First-principles data

We ran DFT-r2SCAN on monoclinic Ca2Au2Al3 (space group C2/m) and found that its unscreened plasma energy of free electrons is 4.70 eV, its least unscreened plasma energy over polarisations is 3.90 eV, its lowest plasmon is 12.94 eV, its plasmonic quality −ε1/ε2 at 633 nm is 0.39, its sunlight absorbed by an opaque piece is 38 % and its daylight through a 10 nm film is 26 %. When tetragonal Zr2Ti5Co2Pd (space group P4/mbm) is calculated with DFT-r2SCAN, the states at the Fermi level per eV per atom of its element (Zr 4d) is 1.26, the states at the Fermi level per eV per atom of its element (Ti 3d) is 1.04, the states at the Fermi level per eV per atom of its element (Co 3d) is 0.33 and the states at the Fermi level per eV per atom of its element (Pd 4d) is 0.33. When orthorhombic Hf4PdCu (space group Cmmm) is calculated with DFT-r2SCAN, the elastic constant (C44) is 70.7 GPa, the elastic constant (C55) is 81.7 GPa and the elastic constant (C66) is 68.4 GPa. When rhombohedral Ac2RhCl (space group R-3m) is calculated with r2SCAN+rVV10, the wavelength (dip in reflectance) is 570 nm and the reflectance (dip in reflectance) is 29 %. We ran DFT-r2SCAN on ScRuAs (space group P-62m) and found that its electrons per atom (filled shells, Sc 3d) is 1.9, its band centre from the Fermi level (filled shells, Sc 3d) is -2.78 eV, its electrons per atom (filled shells, Ru 4d) is 7.4, its band centre from the Fermi level (filled shells, Ru 4d) is -2.54 eV, its electrons per atom (filled shells, As 4s) is 1.5 and its band centre from the Fermi level (filled shells, As 4s) is -12.36 eV. We ran DFT-r2SCAN on trigonal La3Zn2Sn (space group P-3m1) and found that its nearest neighbours (La–Zn) is 3.11 Å and its nearest neighbours (La–Sn) is 3.31 Å. When Rb2OsCl4F2 (space group I4/mmm) is calculated with r2SCAN+rVV10, the nearest neighbours (Os–F) is 1.91 Å, the nearest neighbours (Os–Cl) is 2.36 Å and the nearest neighbours (Rb–Cl) is 3.35 Å. We ran DFT-r2SCAN on fluorite-type TmH2 and found that its colour CIELAB (L*) is 44, its colour CIELAB (a*) is -14, its colour CIELAB (b*) is -26 and its colour CIELAB (C*) is 29. We ran DFT-r2SCAN on orthorhombic InTa2S4 (space group Imm2) and found that its bulk modulus is 54 GPa. When monoclinic Tl5Ag3(P2S6)2 (space group C2/c) is calculated with r2SCAN+rVV10, the volume is 24 Å³ per atom. When tetragonal Li6CoO4 (space group P42/nmc) is calculated with r2SCAN+U, the net moment is 0.0 μB per atom. We ran r2SCAN+rVV10 on the Mössbauer hyperfine parameters of 99Ru in monoclinic RbKRu2S4 (space group C2) and found that its mean isomer shift against Ru metal is -0.29 mm/s.